Computed values

formula & functional & remark & energy to replace one silicon atom with fluorine, referred to gaseous HF less half a molecule of H2 and to solid silicon [eV] \\
\hline
F substituting for one Si atom at a depth of 4.4 Å in Co/Si-terminated CoSi(100) & BEEF-vdW on rescaled rev-vdW-DF2 geometries & the same calculation in rev-vdW-DF2 missed its lab check on pure metals; the clean slab may be magnetic & 4.50 \\